Formula	System	Functional	Remark	Result
pristine (110) facet of W	ordered monolayer of the thiol C18H38S (R-SH → RS* + ½ H2, R = octadecyl), molecular coverage 4.72 nm⁻², 1 per periodic cell	rev-vdW-DF2	-	number of gauche torsions along the tails, N_g 0 per cell; average number of molecule–surface bonds 3 per molecule; average S–W bond length (molecule–surface) 2.48 Å
clean (110)-oriented InP surface	I atom (in H2ISi; bonded to Si, and to In of the surface) of reacted SiH2I2 (split into H2ISi (on In and P) and I (on In)), 0.68 nm⁻² coverage	HSE06 ΔSCF on r2SCAN+rVV10 geometries	not checked against measurements; other products may be lower	I 3d5/2 core-electron binding energy shift (ΔCEBE) relative to I bound to Si in an isolated SiH2I2 molecule -1.18 eV
amorphous La2O3	reaction La-O + NH3 → La-NH2 + H-O of one molecule with one La-O bond, at one 2.55 Å bond picked for a low transition state, with the attacked La bonded to 6 O, and the leaving O to 4 La at angles of 89°, 94° and 122° to the bond, with the molecule beside it, before it reacts	r2SCAN+rVV10	a learned potential made the glass; other bonds change too	net Bader charge of the lanthanum atom under attack 2.06 e; leaving O Bader charge -1.38 e; Bader charge on the N atom of the molecule -1.42 e; net Bader charge on the transferring H 0.46 e
interstitial O near the interface of Al2O3 on Ge(001)	1.5 Å into the Ge from interface 2, the lower (001) face of Ge against Al2O3, bonded to 2 Ge at charge 0, bonded to 1 Al + 2 Ge at charge -2	HISS	one site in one model; not converged with the cell's size; the same calculation in HSE06 missed its lab check	effective U for charge state -1 -0.76 eV
reaction MoH2Cp2(g) + 16 N2H4(g) → Mo(s) + 10 HCN(g) + 22 NH3(g)	-	RPBE//rev-vdW-DF2	this method missed its lab check, putting depositions too far uphill	electronic energy change of the reaction, ΔE -13.32 eV; Gibbs free energy of reaction at 200 °C and 1 bar partial pressure of each gas -26.01 eV; Gibbs free energy of reaction at 300 °C and 1 bar partial pressure of each gas -28.35 eV; Gibbs free energy of reaction at 400 °C and 1 bar partial pressure of each gas -30.70 eV
anatase polymorph of TiO2 with 1 O-site vacancy and substitution of 1 Ti by Be per 16 formula units	most stable configuration found, fully relaxed cell, P1 symmetry, ideal anatase axes with a ≤ b	r2SCAN+rVV10	this method missed its lab check; the cell is polar, so this may be a frozen ferroelectric's response	soft-mode share of the b-axis lattice permittivity 0.38
gaseous Ag(C10H10F7O2)(PEt3) (C10H10F7O2 has SMILES CC(C)(C)C(=O)C=C([O-])C(F)(F)C(F)(F)C(F)(F)F)	from the crystal with space group Pbcn, 8 formula units per primitive cell	rev-vdW-DF2	-	lowest harmonic frequency 8 1/cm
gas-phase ligand-exchange reaction WF6 + Ga(CH3)3 → W(CH3)F5 + Ga(CH3)2F	-	PBE0-D3(BJ)//ωB97X-D3(BJ)	not checked against measurements	heat of reaction ΔH at 298 K 42.1 kJ/mol